scalar-relativistic PBE0 run on pair of neutral Ne and Au atoms in vacuum, lowest electronic state found, relative to the separate atoms (remark: not checked against measurements) finished: interaction energy at a separation of 2 Å = 1.393 eV, interaction energy at a separation of 2.2 Å = 0.691 eV, interaction energy at a separation of 2.4 Å = 0.344 eV, interaction energy at a separation of 2.6 Å = 0.168 eV, interaction energy at a separation of 2.8 Å = 0.078 eV
optB86b-vdW on r2SCAN geometries run on titanium(III) nitride (Fm-3m, #225), point defect Al_{Ti} (remark: not checked against measurements) finished: solution energy of Al relative to bulk Al and bulk Ti = 1.65 eV
HSE06-D3(BJ)//r2SCAN+rVV10 run on (101) surface of α-cristobalite SiO2 with a single-silanol density of 4.9 nm⁻², etch step (*O)SiF3 + CH3F(g) → *OCH3 + SiF4(g) (CH3F breaking the last Si-O back bond; once the site has reacted with 2 HF), 1.63 nm² cell (remark: r2SCAN+rVV10 missed its lab check on barriers; a higher saddle may lie on the way; the saddle covers only a later part of the step; the saddle covers only part of the step) finished: ΔE‡_rev (adsorbed products → TS) = 2.69 eV
a collision-limit estimate on r2SCAN-D4//PBE0-D3(BJ) with Lindemann falloff run on gas-phase reaction HfCpCl3 → HfCl3 + Cp (remark: not checked against measurements) finished: log k upper limit (base 10, k in s⁻¹) at 300 °C and 100 Pa N2 = -16.7
harmonic transition-state theory on rev-vdW-DF2 run on bond scission of adsorbed Ti(CH3)Cl3 that gives TiCl3* and CH3* on Si-terminated C54-type TiSi2(111) (remark: this method missed its lab check on barriers; the surface itself rearranges) finished: log10(k_1/s⁻¹), forward step, T = 200 °C = 10.9, log10(k_1/s⁻¹), forward step, T = 300 °C = 11.1, log10(k_1/s⁻¹), forward step, T = 400 °C = 11.3, log10 of the reverse reaction rate per site in s⁻¹ at unit coverages and 300 °C = 7.7, common logarithm of the reaction probability per molecule striking the surface from the gas at 300 °C = 0.0
binary-encounter-Bethe (BEB) theory on Hartree-Fock orbitals with an ωB97M-V threshold run on gaseous As(NH2)2, name: diamidoarsenic (remark: not checked against measurements) finished: peak total electron-impact ionisation cross-section = 9.10 Å², energy of the electron-impact ionisation cross-section maximum = 69 eV
rev-vdW-DF2 run on dissociation of adsorbed AlF3 into adsorbed AlF2 and F on Mo(110) (remark: this method puts whole depositions too far uphill) finished: reaction energy relative to isolated adsorbed species, without coadsorbate interactions = 0.43 eV
DFT (r2SCAN) run on (31-41) twin boundary in A3 Re finished: r_max of interstitial sites (site centre to nearest nucleus) = 2.06 Å